Simulation summary

[HSE06 on r²SCAN geometries] rutile GeO2 (P42/mnm) with Nb at 4.17% of the Ge positions and a dopant density of 1.5 × 10²¹ /cm³, periodically repeated neutral dopants, lattice constants fixed at the undoped r2SCAN values, no SOC (remark: not checked against measurements): Ē_d,maj − EV of the lowest Nb d level in the CB = 5.22 eV, E_min(Nb d, majority spin, CB) − E_VBM = 5.16 eV, top of the lowest Nb d level for majority spin inside the conduction band, VBM-referenced = 5.29 eV, occupancy of the lowest majority-spin Nb d level in the conduction band = 0.0 %, localization on Nb of the lowest majority-spin Nb d level in the CB = 71 %